DFT results

InP (F-43m) at a substitutional Te doping level of 6.1×10²⁰ cm⁻³ (P-site dopant fraction x = 3.12%), charge-neutral periodic doping, cell fixed to the undoped r2SCAN+rVV10 lattice, dopant site symmetry -43m; r2SCAN (remark: not checked against measurements); mean radius R1 of the first coordination shell of Te 2.843 angstrom; Te offset from the regular lattice position 0.00 angstrom; average nearest-neighbor distance of the replaced atom in the undoped crystal 2.549 angstrom
GaN (P63mc) with Te on 2.78% of the N sites (1.2×10²¹ cm⁻³), periodic array of neutral dopants, at the undoped r2SCAN lattice, site symmetry 3m; r2SCAN (remark: not checked against measurements); mean radius R1 of the first coordination shell of Te 2.417 angstrom; length of the shortest bond to tellurium 2.408 angstrom; largest distance from Te to a nearest neighbor 2.443 angstrom; Te offset from the regular lattice position 0.09 angstrom; average nearest-neighbor distance of the replaced atom in the undoped crystal 1.948 angstrom
GaN (P63mc) with Te on 6.25% of the N sites (2.7×10²¹ cm⁻³), periodic array of neutral dopants, at the undoped r2SCAN lattice, site symmetry 3m; r2SCAN (remark: not checked against measurements); mean radius R1 of the first coordination shell of Te 2.394 angstrom; length of the shortest bond to tellurium 2.384 angstrom; largest distance from Te to a nearest neighbor 2.423 angstrom; Te offset from the regular lattice position 0.05 angstrom; average nearest-neighbor distance of the replaced atom in the undoped crystal 1.948 angstrom